Simulation summary

amorphous SiO2 with 4.1 OH per nm², reaction O-H* + SiH3(NiPr2) → O-SiH2(NiPr2)* + H2 (SiH3(NiPr2) = (diisopropylamino)silane), 1.45 nm² cell by r2SCAN+rVV10 (remark: one patch of a glass that a learned potential made; the slab has a lower form) → length of the new Si-O bond in the product 1.68 Å
(2×1)-reconstructed Si(100) surface with each dimer atom capped by a single F, etch step (*Si)2SiF2 + H2O(g) → (*Si)SiF2(OH) + *SiH (H2O breaking the Si-Si back bond; once the site has reacted with 1 F2), periodic slab with a lateral area of 1.18 nm² by r2SCAN+rVV10 → length of the new Si-O bond in the product 1.63 Å, length of the new Si-H bond in the product 1.48 Å
amorphous HfO2 with 6.7 OH per nm², reaction O-H* + APTES → O-Si(OEt)2(C3H8N)* + EtOH (APTES = (3-aminopropyl)triethoxysilane), 1.19 nm² cell by r2SCAN+rVV10 (remark: one patch of a glass that a learned potential made) → length of the new Si-O bond in the product 1.59 Å
amorphous Si2N2O with 1.7 NH2, 3.4 OH and 3.4 NH per nm², etch step (*NH)2(*O)SiF + H2O(g) → (*NH)(*O)SiF(OH) + *NH2 (H2O breaking the Si-N back bond), at the Si that starts bonded to F at 1.59, O at 1.64, N at 1.69 and N at 1.71 Å, whose 1.71 Å bond breaks, 1.18 nm² cell by r2SCAN+rVV10 (remark: its edge-sharing tetrahedra may be unusually reactive; one patch of a glass that a learned potential made; one site of one small amorphous model; the surface is metastable, as it has a lower form) → length of the new Si-O bond in the product 1.62 Å, length of the new N-H bond in the product 1.01 Å
hydroxylated bixbyite In<sub>2</sub>O<sub>3</sub>(111) (3.4 bridging OH nm⁻²), reaction O-H* + SiMe3(NMe2) → O-SiMe3* + HNMe2 (first ligand exchange), 1.78 nm² slab cell by r2SCAN+rVV10 → length of the new Si-O bond in the product 1.69 Å
hydroxylated (0001) surface of α-Al<sub>2</sub>O<sub>3</sub> with a bridging OH density of 15.3 nm⁻², reaction O-H* + Si(OEt)4 → O-Si(OEt)3* + EtOH (first ligand exchange), 1.37 nm² slab cell by r2SCAN+rVV10 → length of the new Si-O bond in the product 1.60 Å
Si<sub>0.5</sub>Ge<sub>0.5</sub>(100)-2×1 with one H saturating the dangling bond of each dimer atom, etch step (*Ge)(*GeH)(*Si)Si(OH) + H2O(g) + H2O(g) → (*Ge)(*GeH)Si(OH)2 + *SiH + H2O(g) (H2O breaking the Si-Si back bond, with a second H2O as the proton's relay), reactant geometry at Si: r(Si–O) = 1.66, r(Si–Si) = 2.36, r(Si–Ge) = 2.41 and 2.47 Å, scissile bond 2.36 Å, A<sub>cell</sub> = 1.22 nm² by r2SCAN+rVV10 (remark: one random arrangement of the alloy) → length of the new Si-O bond in the product 1.65 Å, length of the new Si-H bond in the product 1.49 Å
Si<sub>3</sub>N<sub>4</sub> (amorphous, surface NH<sub>2</sub>: 4.3 nm⁻², surface NH: 4.3 nm⁻²), etch step (*N)3Si(NH2) + H2O(g) → (*N)3Si(OH) + NH3(g) (H2O replacing NH2), Si site with initial Si-N bond lengths of 1.72, 1.75, 1.77 and 1.77 Å, cleavage of the 1.72 Å bond, 1.16 nm² surface cell by r2SCAN+rVV10 (remark: its edge-sharing tetrahedra may be unusually reactive; one patch of a glass that a learned potential made; one site of one small amorphous model; the surface is metastable, as it has a lower form) → length of the new Si-O bond in the product 1.65 Å
native-oxide model for ruthenium consisting of a disordered RuO<sub>2</sub> layer on Ru(0001) with 3.8 OH per square nanometre, reaction O-H* + SiMe3(NMe2) → O-SiMe3* + HNMe2 (SiMe3(NMe2) = (dimethylamino)trimethylsilane), lateral cell area: 1.57 nm² by r2SCAN+rVV10 (remark: one patch of a glass that a learned potential made; other bonds change too) → length of the new Si-O bond in the product 1.68 Å
Ge(100)-(2×1) with one OH and one H per dimer, all OH on the same side of the dimer row, reaction O-H* + SiH2(NEt2)2 → O-SiH2(NEt2)* + HNEt2 (first ligand exchange), 1.28 nm² slab cell by r2SCAN+rVV10 → length of the new Si-O bond in the product 1.65 Å
clean (010) face of β-Ga<sub>2</sub>O<sub>3</sub>, reaction SiMe3(NMe2) → SiMe3* + NMe2* (dissociative adsorption), 1.37 nm² slab cell by r2SCAN+rVV10 → length of the new Si-O bond in the product 1.69 Å, length of the new N-Ga bond in the product 2.01 Å